Calculated properties

compound  space group  functional  result
Ge2TeSe  Pm  r2SCAN+rVV10  elastic constant (C46) 7.7 GPa
Sr2Pd3AgGa4  P-4m2  DFT (r2SCAN)  elastic constant (C11) 118 GPa; elastic constant (C12) 47.4 GPa; elastic constant (C13) 77.2 GPa; elastic constant (C33) 98.2 GPa; elastic constant (C44) 29.0 GPa; elastic constant (C66) 10.6 GPa